Computed values

1. Sm2O2(CN2) [P-3m1], N on O's site: r²SCAN with HSE06 band edges emission bandwidth at 300 K for electron capture by a center of charge 0 0.56 eV
2. Sn3CdCs2Se8 [P2_12_12_1], Ba atom occupying a Cs lattice site (BaCs), site 4a at 0.24 0.18 0.16, in the growth that favours it most: r²SCAN+rVV10 with HSE06 band edges (remark: further charges may be stable) formation energy in the +1 charge state with the Fermi level at the valence band maximum -0.47 eV
3. Ni0.5Rh1.5Si [Pnma], random-alloy phase: r2SCAN meta-GGA E_form -0.69 eV/atom
4. chalcopyrite CdSiP2, P-on-Si antisite (PSi): r²SCAN with HSE06 band edges unpaired-spin count for q = +1 0.00, unpaired-spin count for q = 0 1, unpaired-spin count for q = -1 0.00
5. TaI2Cl3 [P-1], interstitial Cl (Cl_{i}): r²SCAN+rVV10 with HSE06 band edges unpaired-spin count for q = +1 0.00, unpaired-spin count for q = 0 1, unpaired-spin count for q = -1 0.00
6. Ni3Nb [Pmmn], (100) surface, Ni3Nb-terminated, with Ni3Nb beneath: r2SCAN meta-GGA vertical relaxation of surface niobium (negative towards the centre of the slab) -0.07 Å, vertical relaxation of surface nickel (negative towards the centre of the slab) -0.05 Å
7. Pt3Ba8S [R-3m]: r²SCAN+rVV10 net magnetisation M of the isolated layer 1.21 μB per formula unit, vertical distance between the top and bottom atoms of a layer 3.33 Å, monolayer strain on release from the crystal 0.2 %, basal spacing of the crystal 7.51 Å, shortest interlayer contact distance d_min 4.90 Å
8. Ir3Ba2O9 [I23], (110) surface, O-terminated, with O and Ir beneath and, on the other side, O-terminated, with Ir beneath: r2SCAN meta-GGA surface energy averaged over both terminations 1.07 J/m^2, isotropic part of the mean tensile surface stress 0.6 N/m